{"compound": "Si₃N₄ on polar Al₀.₂₅Ga₀.₇₅N surfaces", "system": "model's only N atom bonded to two Ga and one Al in the Al0.25Ga0.75N in a stack", "method": "PBEsol on HSE06 geometries", "remark": "atoms' shifts narrowly missed their lab check; one small model of the interface", "initial-state N 1s binding-energy shift (relative to the mean line inside the Al0.25Ga0.75N) [eV]": -1.18}